1. gaseous AlCpMe2, name: (cyclopentadienyl)dimethylaluminium: binary-encounter-Bethe (BEB) theory on Hartree-Fock orbitals with an ωB97M-V threshold (remark: not checked against measurements) total electron ionization cross section at 70 eV 19.7 Å², total electron ionization cross section at 100 eV 19.0 Å², total electron ionization cross section at 200 eV 14.8 Å², total electron ionization cross section at 500 eV 8.54 Å², total electron ionization cross section at 1000 eV 5.15 Å²
2. gaseous SeBr(NH2), name: amidobromoselenium: binary-encounter-Bethe (BEB) theory on Hartree-Fock orbitals with an ωB97M-V threshold (remark: not checked against measurements) total electron ionization cross section at 70 eV 10.5 Å², total electron ionization cross section at 100 eV 9.91 Å², total electron ionization cross section at 200 eV 7.53 Å², total electron ionization cross section at 500 eV 4.27 Å², total electron ionization cross section at 1000 eV 2.55 Å²
3. gaseous tBuNH2, name: tert-butylamine: binary-encounter-Bethe (BEB) theory on Hartree-Fock orbitals with an ωB97M-V threshold (remark: not checked against measurements) total electron ionization cross section at 70 eV 13.2 Å², total electron ionization cross section at 100 eV 12.9 Å², total electron ionization cross section at 200 eV 10.3 Å², total electron ionization cross section at 500 eV 6.06 Å², total electron ionization cross section at 1000 eV 3.67 Å²
4. gaseous TaO(NH2)3, name: triamidooxotantalum: binary-encounter-Bethe (BEB) theory on Hartree-Fock orbitals with an ωB97M-V threshold (remark: not checked against measurements; Hartree-Fock's electronic state may differ from DFT's) total electron ionization cross section at 70 eV 12.9 Å², total electron ionization cross section at 100 eV 12.8 Å², total electron ionization cross section at 200 eV 10.6 Å², total electron ionization cross section at 500 eV 6.41 Å², total electron ionization cross section at 1000 eV 3.94 Å²
5. gaseous GaH2(OiPr), name: dihydrido(isopropoxo)gallium: binary-encounter-Bethe (BEB) theory on Hartree-Fock orbitals with an ωB97M-V threshold (remark: not checked against measurements) total electron ionization cross section at 70 eV 13.0 Å², total electron ionization cross section at 100 eV 12.9 Å², total electron ionization cross section at 200 eV 10.5 Å², total electron ionization cross section at 500 eV 6.43 Å², total electron ionization cross section at 1000 eV 4.00 Å²
6. gaseous AlMe3(PMe3), name: trimethyl(trimethylphosphine)aluminium: binary-encounter-Bethe (BEB) theory on Hartree-Fock orbitals with an ωB97M-V threshold (remark: not checked against measurements) total electron ionization cross section at 70 eV 24.8 Å², total electron ionization cross section at 100 eV 23.7 Å², total electron ionization cross section at 200 eV 18.3 Å², total electron ionization cross section at 500 eV 10.5 Å², total electron ionization cross section at 1000 eV 6.27 Å²
7. gaseous PH2(OiPr), name: isopropoxyphosphine: binary-encounter-Bethe (BEB) theory on Hartree-Fock orbitals with an ωB97M-V threshold (remark: not checked against measurements) total electron ionization cross section at 70 eV 13.0 Å², total electron ionization cross section at 100 eV 12.7 Å², total electron ionization cross section at 200 eV 10.2 Å², total electron ionization cross section at 500 eV 5.97 Å², total electron ionization cross section at 1000 eV 3.62 Å²
8. gaseous Ge(OH)(dmamp), name: (1-dimethylamino-2-methyl-2-propoxo)(hydroxo)germanium: binary-encounter-Bethe (BEB) theory on Hartree-Fock orbitals with an ωB97M-V threshold (remark: not checked against measurements) total electron ionization cross section at 70 eV 23.4 Å², total electron ionization cross section at 100 eV 23.1 Å², total electron ionization cross section at 200 eV 18.7 Å², total electron ionization cross section at 500 eV 11.1 Å², total electron ionization cross section at 1000 eV 6.76 Å²
9. gaseous Ga(CF3), name: (trifluoromethyl)gallium: binary-encounter-Bethe (BEB) theory on Hartree-Fock orbitals with an ωB97M-V threshold (remark: not checked against measurements) total electron ionization cross section at 70 eV 6.97 Å², total electron ionization cross section at 100 eV 7.33 Å², total electron ionization cross section at 200 eV 6.64 Å², total electron ionization cross section at 500 eV 4.46 Å², total electron ionization cross section at 1000 eV 2.90 Å²
10. gaseous AlMe2(tBu), name: (tert-butyl)dimethylaluminium: binary-encounter-Bethe (BEB) theory on Hartree-Fock orbitals with an ωB97M-V threshold (remark: not checked against measurements) total electron ionization cross section at 70 eV 20.0 Å², total electron ionization cross section at 100 eV 19.3 Å², total electron ionization cross section at 200 eV 15.0 Å², total electron ionization cross section at 500 eV 8.63 Å², total electron ionization cross section at 1000 eV 5.19 Å²
11. gaseous CH2C≡CH, name: propargyl radical: binary-encounter-Bethe (BEB) theory on Hartree-Fock orbitals with an ωB97M-V threshold (remark: not checked against measurements) total electron ionization cross section at 70 eV 6.64 Å², total electron ionization cross section at 100 eV 6.43 Å², total electron ionization cross section at 200 eV 5.06 Å², total electron ionization cross section at 500 eV 2.95 Å², total electron ionization cross section at 1000 eV 1.78 Å²
12. gaseous Al(NMe2), name: (dimethylamido)aluminium: binary-encounter-Bethe (BEB) theory on Hartree-Fock orbitals with an ωB97M-V threshold (remark: not checked against measurements) total electron ionization cross section at 70 eV 11.2 Å², total electron ionization cross section at 100 eV 10.7 Å², total electron ionization cross section at 200 eV 8.18 Å², total electron ionization cross section at 500 eV 4.68 Å², total electron ionization cross section at 1000 eV 2.81 Å²
13. gaseous SnMe3(NCO), name: (isocyanato)trimethyltin: binary-encounter-Bethe (BEB) theory on Hartree-Fock orbitals with an ωB97M-V threshold (remark: not checked against measurements) total electron ionization cross section at 70 eV 16.1 Å², total electron ionization cross section at 100 eV 15.8 Å², total electron ionization cross section at 200 eV 12.6 Å², total electron ionization cross section at 500 eV 7.45 Å², total electron ionization cross section at 1000 eV 4.53 Å²
14. gaseous Si(vinyl)Cl2, name: dichloro(vinyl)silicon: binary-encounter-Bethe (BEB) theory on Hartree-Fock orbitals with an ωB97M-V threshold (remark: not checked against measurements) total electron ionization cross section at 70 eV 13.7 Å², total electron ionization cross section at 100 eV 13.1 Å², total electron ionization cross section at 200 eV 10.1 Å², total electron ionization cross section at 500 eV 5.79 Å², total electron ionization cross section at 1000 eV 3.47 Å²
15. gaseous TeCl(SMe), name: chloro(methanethiolato)tellurium: binary-encounter-Bethe (BEB) theory on Hartree-Fock orbitals with an ωB97M-V threshold (remark: not checked against measurements) total electron ionization cross section at 70 eV 14.5 Å², total electron ionization cross section at 100 eV 13.5 Å², total electron ionization cross section at 200 eV 10.2 Å², total electron ionization cross section at 500 eV 5.71 Å², total electron ionization cross section at 1000 eV 3.39 Å²
16. gaseous GeFI, name: fluoroiodogermylene: binary-encounter-Bethe (BEB) theory on Hartree-Fock orbitals with an ωB97M-V threshold (remark: not checked against measurements) total electron ionization cross section at 70 eV 9.17 Å², total electron ionization cross section at 100 eV 8.60 Å², total electron ionization cross section at 200 eV 6.54 Å², total electron ionization cross section at 500 eV 3.74 Å², total electron ionization cross section at 1000 eV 2.25 Å²
17. gaseous C(OH), name: hydroxocarbon: binary-encounter-Bethe (BEB) theory on Hartree-Fock orbitals with an ωB97M-V threshold (remark: not checked against measurements) total electron ionization cross section at 70 eV 3.56 Å², total electron ionization cross section at 100 eV 3.58 Å², total electron ionization cross section at 200 eV 2.99 Å², total electron ionization cross section at 500 eV 1.83 Å², total electron ionization cross section at 1000 eV 1.13 Å²
18. gaseous MoSCl3, name: trichlorosulfidomolybdenum: binary-encounter-Bethe (BEB) theory on Hartree-Fock orbitals with an ωB97M-V threshold (remark: not checked against measurements; Hartree-Fock's electronic state may differ from DFT's) total electron ionization cross section at 70 eV 15.9 Å², total electron ionization cross section at 100 eV 15.4 Å², total electron ionization cross section at 200 eV 12.1 Å², total electron ionization cross section at 500 eV 7.00 Å², total electron ionization cross section at 1000 eV 4.22 Å²
19. gaseous WO2S, name: dioxosulfidotungsten: binary-encounter-Bethe (BEB) theory on Hartree-Fock orbitals with an ωB97M-V threshold (remark: not checked against measurements; Hartree-Fock's electronic state may differ from DFT's) total electron ionization cross section at 70 eV 10.1 Å², total electron ionization cross section at 100 eV 9.99 Å², total electron ionization cross section at 200 eV 8.15 Å², total electron ionization cross section at 500 eV 4.91 Å², total electron ionization cross section at 1000 eV 3.01 Å²
20. gaseous Sn(SH)3, name: tris(sulfanyl)tin: binary-encounter-Bethe (BEB) theory on Hartree-Fock orbitals with an ωB97M-V threshold (remark: not checked against measurements) total electron ionization cross section at 70 eV 15.6 Å², total electron ionization cross section at 100 eV 14.5 Å², total electron ionization cross section at 200 eV 10.6 Å², total electron ionization cross section at 500 eV 5.88 Å², total electron ionization cross section at 1000 eV 3.48 Å²
21. gaseous CoMe(CO)2, name: dicarbonyl(methyl)cobalt: binary-encounter-Bethe (BEB) theory on Hartree-Fock orbitals with an ωB97M-V threshold (remark: not checked against measurements; its ionization threshold is unsure; Hartree-Fock's electronic state may differ from DFT's) total electron ionization cross section at 70 eV 10.4 Å², total electron ionization cross section at 100 eV 10.7 Å², total electron ionization cross section at 200 eV 9.33 Å², total electron ionization cross section at 500 eV 6.00 Å², total electron ionization cross section at 1000 eV 3.79 Å²
22. gaseous (SiMe2OMe)2O, name: 1,3-dimethoxytetramethyldisiloxane: binary-encounter-Bethe (BEB) theory on Hartree-Fock orbitals with an ωB97M-V threshold (remark: not checked against measurements) total electron ionization cross section at 70 eV 26.0 Å², total electron ionization cross section at 100 eV 25.7 Å², total electron ionization cross section at 200 eV 20.8 Å², total electron ionization cross section at 500 eV 12.4 Å², total electron ionization cross section at 1000 eV 7.54 Å²
23. gaseous GeN, name: germanium mononitride: binary-encounter-Bethe (BEB) theory on Hartree-Fock orbitals with an ωB97M-V threshold (remark: not checked against measurements) total electron ionization cross section at 70 eV 4.95 Å², total electron ionization cross section at 100 eV 4.68 Å², total electron ionization cross section at 200 eV 3.57 Å², total electron ionization cross section at 500 eV 2.04 Å², total electron ionization cross section at 1000 eV 1.22 Å²
24. gaseous WClBr, name: bromochlorotungsten: binary-encounter-Bethe (BEB) theory on Hartree-Fock orbitals with an ωB97M-V threshold (remark: not checked against measurements; Hartree-Fock's electronic state may differ from DFT's; a ground state's spin is unsure) total electron ionization cross section at 70 eV 12.1 Å², total electron ionization cross section at 100 eV 11.5 Å², total electron ionization cross section at 200 eV 8.82 Å², total electron ionization cross section at 500 eV 5.06 Å², total electron ionization cross section at 1000 eV 3.03 Å²
25. gaseous WHCl4, name: tetrachlorohydridotungsten: binary-encounter-Bethe (BEB) theory on Hartree-Fock orbitals with an ωB97M-V threshold (remark: not checked against measurements; Hartree-Fock's electronic state may differ from DFT's) total electron ionization cross section at 70 eV 16.3 Å², total electron ionization cross section at 100 eV 15.8 Å², total electron ionization cross section at 200 eV 12.4 Å², total electron ionization cross section at 500 eV 7.19 Å², total electron ionization cross section at 1000 eV 4.34 Å²
26. gaseous FeCl2(CO)3, name: tricarbonyldichloroiron: binary-encounter-Bethe (BEB) theory on Hartree-Fock orbitals with an ωB97M-V threshold (remark: not checked against measurements; Hartree-Fock's electronic state may differ from DFT's; a ground state's spin is unsure) total electron ionization cross section at 70 eV 16.2 Å², total electron ionization cross section at 100 eV 16.3 Å², total electron ionization cross section at 200 eV 13.7 Å², total electron ionization cross section at 500 eV 8.49 Å², total electron ionization cross section at 1000 eV 5.29 Å²
27. gaseous Mo(NH2)3, name: triamidomolybdenum: binary-encounter-Bethe (BEB) theory on Hartree-Fock orbitals with an ωB97M-V threshold (remark: not checked against measurements; Hartree-Fock's electronic state may differ from DFT's) total electron ionization cross section at 70 eV 12.9 Å², total electron ionization cross section at 100 eV 12.7 Å², total electron ionization cross section at 200 eV 10.3 Å², total electron ionization cross section at 500 eV 6.11 Å², total electron ionization cross section at 1000 eV 3.72 Å²
28. gaseous RuClBr2, name: dibromochlororuthenium: binary-encounter-Bethe (BEB) theory on Hartree-Fock orbitals with an ωB97M-V threshold (remark: not checked against measurements; Hartree-Fock's electronic state may differ from DFT's) total electron ionization cross section at 70 eV 14.6 Å², total electron ionization cross section at 100 eV 14.0 Å², total electron ionization cross section at 200 eV 10.9 Å², total electron ionization cross section at 500 eV 6.36 Å², total electron ionization cross section at 1000 eV 3.84 Å²
29. gaseous InCl(NH2), name: amidochloroindium: binary-encounter-Bethe (BEB) theory on Hartree-Fock orbitals with an ωB97M-V threshold (remark: not checked against measurements) total electron ionization cross section at 70 eV 9.72 Å², total electron ionization cross section at 100 eV 9.47 Å², total electron ionization cross section at 200 eV 7.66 Å², total electron ionization cross section at 500 eV 4.63 Å², total electron ionization cross section at 1000 eV 2.85 Å²
30. gaseous YH3, name: yttrium trihydride: binary-encounter-Bethe (BEB) theory on Hartree-Fock orbitals with an ωB97M-V threshold (remark: not checked against measurements; Hartree-Fock's electronic state may differ from DFT's) total electron ionization cross section at 70 eV 6.79 Å², total electron ionization cross section at 100 eV 6.23 Å², total electron ionization cross section at 200 eV 4.58 Å², total electron ionization cross section at 500 eV 2.56 Å², total electron ionization cross section at 1000 eV 1.52 Å²
31. gaseous SiF(NHMe), name: fluoro(methylamido)silicon: binary-encounter-Bethe (BEB) theory on Hartree-Fock orbitals with an ωB97M-V threshold (remark: not checked against measurements) total electron ionization cross section at 70 eV 8.70 Å², total electron ionization cross section at 100 eV 8.59 Å², total electron ionization cross section at 200 eV 6.98 Å², total electron ionization cross section at 500 eV 4.19 Å², total electron ionization cross section at 1000 eV 2.56 Å²
32. gaseous Rh(O)H2, name: dihydridooxorhodium: binary-encounter-Bethe (BEB) theory on Hartree-Fock orbitals with an ωB97M-V threshold (remark: not checked against measurements; Hartree-Fock's electronic state may differ from DFT's) total electron ionization cross section at 70 eV 6.89 Å², total electron ionization cross section at 100 eV 6.97 Å², total electron ionization cross section at 200 eV 5.92 Å², total electron ionization cross section at 500 eV 3.69 Å², total electron ionization cross section at 1000 eV 2.29 Å²